- AuAgW16 (space group C2/m): EAM (force field) VRH shear modulus G 132.4 GPa, Hill Young's modulus E_H 340.7 GPa, Poisson's ratio (Hill) 0.286, speed of sound (longitudinal, polycrystalline) 4.894 km/s, polycrystalline transverse sound velocity 2.678 km/s, Debye characteristic temperature from elastic data 351.2 K
- CrCs2F5 (space group P4/mmm): PET-OMat-S (machine-learned potential) VRH shear modulus G 12.08 GPa, Hill Young's modulus E_H 30.55 GPa, maximum zone-centre phonon frequency ω_max of the modelled cell 531.9 cm^-1, Poisson's ratio (Hill) 0.264, speed of sound (longitudinal, polycrystalline) 3.169 km/s, polycrystalline transverse sound velocity 1.795 km/s
- Cd4BeTe5 (space group I-4): PET-MAD-S 1.6 (machine-learned potential) VRH shear modulus G 16.29 GPa, Hill Young's modulus E_H 43.19 GPa, single-crystal elastic constant C11 59.06 GPa, single-crystal elastic constant C12 29.65 GPa, single-crystal elastic constant C13 34.86 GPa, single-crystal elastic constant C33 54.57 GPa
- RuCs2F6 (space group P-3m1): CHGNet 0.3.0 (machine-learned potential) VRH shear modulus G 7.07 GPa, Hill Young's modulus E_H 18.65 GPa, single-crystal elastic constant C11 29.99 GPa, single-crystal elastic constant C12 13.99 GPa, single-crystal elastic constant C13 10.59 GPa, single-crystal elastic constant C33 25.74 GPa
- SnAl4Pt (space group P4/mmm): PET-OMat-S (machine-learned potential) VRH shear modulus G 14.74 GPa, Hill Young's modulus E_H 41.58 GPa, single-crystal elastic constant C11 119.9 GPa, single-crystal elastic constant C12 55.46 GPa, single-crystal elastic constant C13 64.75 GPa, single-crystal elastic constant C33 91.80 GPa
- Ba2ZnWO6 (space group Fm-3m): SevenNet-l3i5 (machine-learned potential) VRH shear modulus G 44.37 GPa, Hill Young's modulus E_H 118.8 GPa, single-crystal elastic constant C11 151.6 GPa, single-crystal elastic constant C12 107.9 GPa, single-crystal elastic constant C44 71.05 GPa, Poisson's ratio (Hill) 0.338
- GaV2C (space group P6_3/mmc): MACE-MPA-0 (machine-learned potential) VRH shear modulus G 95.08 GPa, Hill Young's modulus E_H 241.7 GPa, single-crystal elastic constant C11 325.4 GPa, single-crystal elastic constant C12 119.9 GPa, single-crystal elastic constant C13 126.2 GPa, single-crystal elastic constant C33 214.9 GPa
- GaHg2AgS4 (space group I-42m): DFT (LDA) VRH shear modulus G 15.97 GPa, Hill Young's modulus E_H 44.70 GPa, single-crystal elastic constant C11 86.71 GPa, single-crystal elastic constant C12 70.93 GPa, single-crystal elastic constant C13 67.43 GPa
- Ir2Co8NiRu (space group C2): PET-OMat-S (machine-learned potential) VRH shear modulus G 102.6 GPa, Hill Young's modulus E_H 256.1 GPa, Poisson's ratio (Hill) 0.248, speed of sound (longitudinal, polycrystalline) 5.083 km/s, polycrystalline transverse sound velocity 2.941 km/s, Debye characteristic temperature from elastic data 426.3 K
- Au3Ti2 (space group Cmcm): PET-OMat-S (machine-learned potential) VRH shear modulus G 44.85 GPa, Hill Young's modulus E_H 121.6 GPa, Poisson's ratio (Hill) 0.356, speed of sound (longitudinal, polycrystalline) 3.884 km/s, polycrystalline transverse sound velocity 1.838 km/s, Debye characteristic temperature from elastic data 238.6 K
- InTi5 (space group Cmmm): PET-MAD-S 1.6 (machine-learned potential) VRH shear modulus G 50.20 GPa, Hill Young's modulus E_H 128.8 GPa, Poisson's ratio (Hill) 0.283, speed of sound (longitudinal, polycrystalline) 5.497 km/s, polycrystalline transverse sound velocity 3.025 km/s, Debye characteristic temperature from elastic data 384.0 K
- TlAg2RbSe2 (space group C2/m): PET-MAD-S 1.6 (machine-learned potential) VRH shear modulus G 15.33 GPa, Hill Young's modulus E_H 39.77 GPa, maximum zone-centre phonon frequency ω_max of the modelled cell 184.0 cm^-1, energy relative to the P-3m1 ordering with 25% unlike pairs 10.94 meV per atom, Poisson's ratio (Hill) 0.297, speed of sound (longitudinal, polycrystalline) 2.851 km/s
- ordered Hg0.75Zn0.25Te (space group Amm2): Stillinger-Weber (force field) VRH shear modulus G 15.89 GPa, Hill Young's modulus E_H 42.66 GPa, Poisson's ratio (Hill) 0.342, speed of sound (longitudinal, polycrystalline) 2.959 km/s, polycrystalline transverse sound velocity 1.449 km/s, Debye characteristic temperature from elastic data 152.1 K
- CoMn2Si (space group F-43m): DFT (PBEsol) (remark: doubtful: the cell is unstable against strain in DFT) VRH shear modulus G 108.5 GPa, Hill Young's modulus E_H 283.9 GPa, single-crystal elastic constant C11 321.5 GPa, single-crystal elastic constant C12 208.2 GPa, single-crystal elastic constant C44 167.4 GPa, Poisson's ratio (Hill) 0.308
- Cs2LuScTe4 (space group R-3m): DFT (PBEsol) VRH shear modulus G 18.51 GPa, Hill Young's modulus E_H 46.39 GPa, single-crystal elastic constant C11 54.17 GPa, single-crystal elastic constant C12 15.50 GPa, single-crystal elastic constant C13 20.31 GPa
- Cu2Co3 (space group R-3m): MACE-MPA-0 (machine-learned potential) VRH shear modulus G 72.72 GPa, Hill Young's modulus E_H 190.1 GPa, single-crystal elastic constant C11 291.1 GPa, single-crystal elastic constant C12 117.8 GPa, single-crystal elastic constant C13 85.87 GPa, single-crystal elastic constant C33 313.4 GPa
- Ag5PO4Te (space group P4/nmm): DFT (PBEsol) VRH shear modulus G 23.45 GPa, Hill Young's modulus E_H 63.89 GPa, single-crystal elastic constant C11 93.05 GPa, single-crystal elastic constant C12 68.03 GPa, single-crystal elastic constant C13 67.30 GPa
- PtPdTm2P2 (space group P-4m2): PET-OMat-S (machine-learned potential) VRH shear modulus G 34.26 GPa, Hill Young's modulus E_H 92.50 GPa, single-crystal elastic constant C11 152.1 GPa, single-crystal elastic constant C12 72.07 GPa, single-crystal elastic constant C13 84.32 GPa, single-crystal elastic constant C33 140.1 GPa
- Mo2V3 (space group R-3m): PET-OMat-S (machine-learned potential) VRH shear modulus G 46.55 GPa, Hill Young's modulus E_H 129.9 GPa, single-crystal elastic constant C11 265.7 GPa, single-crystal elastic constant C12 170.4 GPa, single-crystal elastic constant C13 185.3 GPa, single-crystal elastic constant C33 244.9 GPa
- NiLaO6Br (space group P312): DFT (r2SCAN) (remark: not the ground state; doubtful: two programs disagree under PBEsol) VRH shear modulus G 53.32 GPa, Hill Young's modulus E_H 142.0 GPa, single-crystal elastic constant C11 236.2 GPa, single-crystal elastic constant C12 122.9 GPa, single-crystal elastic constant C13 91.67 GPa, largest on-site spin moment 1.657 μB
- NiCdC2O6 (space group R-3): SevenNet-0 (machine-learned potential) VRH shear modulus G 35.50 GPa, Hill Young's modulus E_H 95.25 GPa, single-crystal elastic constant C11 196.0 GPa, single-crystal elastic constant C12 100.5 GPa, single-crystal elastic constant C13 71.47 GPa, single-crystal elastic constant C33 99.20 GPa
- Li2SiSeO6 (space group R3), on the lattice of Li2SiTeO6: PET-OMat-S (machine-learned potential) VRH shear modulus G 39.64 GPa, Hill Young's modulus E_H 97.55 GPa, single-crystal elastic constant C11 254.7 GPa, single-crystal elastic constant C12 64.51 GPa, single-crystal elastic constant C13 -7.09 GPa, single-crystal elastic constant C33 69.12 GPa
- LiCN (space group Pmmn): DFT (LDA) VRH shear modulus G 25.58 GPa, Hill Young's modulus E_H 63.13 GPa, Poisson's ratio (Hill) 0.234, speed of sound (longitudinal, polycrystalline) 6.552 km/s, polycrystalline transverse sound velocity 3.862 km/s
- La3Mn2N3P2 (space group I4/mmm): MACE-MPA-0 (machine-learned potential) VRH shear modulus G 77.01 GPa, Hill Young's modulus E_H 197.6 GPa, single-crystal elastic constant C11 236.4 GPa, single-crystal elastic constant C12 111.4 GPa, single-crystal elastic constant C13 96.77 GPa, single-crystal elastic constant C33 284.6 GPa